{"formula": "α-cristobalite SiO2(101) with 4.9 Cl per nm²", "case": "reaction Cl* + aniline → NHPh* + HCl, 1.63 nm² cell", "xc": "r2SCAN+rVV10", "remark": "this method missed its lab check on barriers", "activation energy E_a referenced to the adsorbed state [eV]": 1.07, "transition-state level, with the zero of energy at the separated reactants [eV]": 0.66}
{"formula": "Si0.5Ge0.5(100)-(2×1), with one H on each dimer atom", "case": "etch step (*Ge)2(*SiH)GeF + HF(g) + H2O(g) → (*Ge)(*SiH)GeF2 + *GeH + H2O(g) (HF breaking the Ge-Ge back bond, with H2O as the proton's relay), 1.22 nm² cell", "xc": "rev-vdW-DF2//r2SCAN+rVV10", "remark": "r2SCAN+rVV10 missed its lab check on barriers; one random arrangement of the alloy", "activation energy E_a, referenced to the adsorbed state [eV]": 1.53, "relative energy of the transition state, with the separated reactants as zero [eV]": 0.56, "energy barrier of the back reaction from the adsorbed products [eV]": 0.95}